When an ordered monolayer of the carboxylic acid C7HF5O2 (R-COOH → RCOO* + ½ H2, R = pentafluorophenyl) on Ni(111) (clean surface) (molecular coverage 3.85 nm⁻², 2 per periodic cell) is calculated with optB88-vdW on rev-vdW-DF2 geometries (remark: not checked against measurements; uncertain by about 0.2 μB), the ΔM_spin of the FM slab upon adsorption is 0.2 μB per molecule.
When an ordered monolayer of the phosphonic acid C12H11O3P (R-PO(OH)2 → RPO3H* + ½ H2, R = biphenyl-4-yl) on bare Co(0001) (3.81 molecules per nm², 2 per cell) is calculated with BEEF-vdW on rev-vdW-DF2 geometries (remark: not checked against measurements; uncertain by about 0.2 μB), the ΔM_spin of the FM slab upon adsorption is -0.1 μB per molecule.